DFT results

single In adatom on a free monolayer of MoS2, with one top S in 16 missing, without surface reaction
functional: PBEsol
remark: the same calculation in r2SCAN+rVV10 missed its lab check
adatom adsorption energy vs. free atom, sign chosen so that positive means bound: 2.56 eV

a single Sb adatom on bare cubic TaN(100), distorted, unreacted with the surface
functional: r²SCAN+rVV10
remark: this method missed its lab check; the slab's magnetism may be an artefact; a soft, vacancy-free slab, unlike the real crystal
adatom adsorption energy vs. free atom, sign chosen so that positive means bound: 2.95 eV

single Al adatom on the bare Ti termination of TiN(111), without surface reaction
functional: PBEsol
remark: the same calculation in r2SCAN+rVV10 missed its lab check; the slab's magnetism may be an artefact
adatom adsorption energy vs. free atom, sign chosen so that positive means bound: 3.86 eV

single Mo adatom on fluorinated α-Al2O3(0001), with 15.3 bridging F per nm², without surface reaction
functional: HSE06+D3(BJ)//r²SCAN+rVV10
remark: the same calculation in r2SCAN+rVV10 missed its lab check
adatom adsorption energy vs. free atom, sign chosen so that positive means bound: 0.31 eV

Pt monomer on Ir(111), without surface reaction
functional: PBEsol
remark: the same calculation in r2SCAN+rVV10 missed its lab check; the program warned about an electronic state
adatom adsorption energy vs. free atom, sign chosen so that positive means bound: 5.40 eV

a single Ir adatom on Si(100)-(2×1), with one NH2 and one H on each dimer, and every NH2 on the same side of the row, including any reaction with the surface
functional: HSE06+D3(BJ)//r²SCAN+rVV10
remark: the same calculation in r2SCAN+rVV10 missed its lab check; an atom lies within the surface; it reacts with the surface, and a lower structure may well be missing
adatom adsorption energy vs. free atom, sign chosen so that positive means bound: 5.70 eV

single Cu adatom on chlorinated monoclinic HfO2(-111), with 2.3 terminal Cl and 6.9 bridging Cl per nm², including reactions with the surface
functional: PBEsol
remark: the same calculation in r2SCAN+rVV10 missed its lab check; it reacts with the surface, and a lower structure may well be missing
adatom adsorption energy vs. free atom, sign chosen so that positive means bound: 1.96 eV

a single Rh adatom on β-Si3N4(0001) with 6.0 Si-H and 6.0 NH per nm², including any reaction with the surface
functional: rev-vdW-DF2
remark: the same calculation in r2SCAN+rVV10 missed its lab check; it reacts with the surface, and a lower structure may well be missing
adatom adsorption energy vs. free atom, sign chosen so that positive means bound: 3.27 eV

single W adatom on Si0.5Ge0.5(100)-(2×1), with one H on each dimer atom, including reactions with the surface
functional: r²SCAN+rVV10
remark: this method missed its lab check; it reacts with the surface, and a lower structure may well be missing
adatom adsorption energy vs. free atom, sign chosen so that positive means bound: 4.13 eV

single In adatom on α-cristobalite SiO2(101) with 4.9 F per nm², without surface reaction
functional: HSE06+D3(BJ)//r²SCAN+rVV10
remark: the same calculation in r2SCAN+rVV10 missed its lab check
adatom adsorption energy vs. free atom, sign chosen so that positive means bound: 0.41 eV

graphene-supported single Ta adatom, without surface reaction
functional: r²SCAN+rVV10
remark: this method missed its lab check
adatom adsorption energy vs. free atom, sign chosen so that positive means bound: 1.75 eV

adsorbed Sn monomer on clean W2N(001) in the tetragonal β-Mo2N-type phase, without surface reaction
functional: r²SCAN+rVV10
remark: this method missed its lab check; the slab's magnetism may be an artefact; the surface is metastable, as it has a lower form
adatom adsorption energy vs. free atom, sign chosen so that positive means bound: 4.95 eV